DFT results

Formula; Space group; Case; Functional; Remark; Surface energy [J/m²]
NiPdSn2 (10-10); P-3m1, No. 164; 6.9 Å film; DFT (PBEsol); -; 1.16
K2NiCl4; I4/mmm; (100) surface, 11.8 Å film; MACE-MPA-0 (machine-learned potential); -; 0.15
Ag6Mg5Y (001); P2/m, No. 10; 7.1 Å film; r2SCAN meta-GGA; -; 0.91
AlCu2Pd (110); F-43m, No. 216; 6.3 Å film; vdW-DF-cx; doubtful: it includes the strain energy of another functional's geometry; 1.91